First-principles data

Calculations on a sheet of CoBr2 (two layers, parallel, Br over Br) with vdW-DF2 yield a highest spin moment of any atom of 2.502 Bohr magnetons and an adhesion energy between the two layers of 0.183 J m⁻². Calculations on trigonal LaCeCu2Sn2 (space group No. 164) (superlattice with 1/1 periodicity) with r²SCAN yield a highest spin moment of any atom of 0.825 Bohr magnetons. With rSCAN, we obtain for an atomically thin sheet of MnBi2Te4 (bilayer, 180° twist, Te on top of Bi) a highest spin moment of any atom of 4.330 Bohr magnetons. With RPBE, we obtain for trigonal EuCd2SbAs (space group No. 164) (superlattice with 2/2 periodicity) a highest spin moment of any atom of 6.988 Bohr magnetons.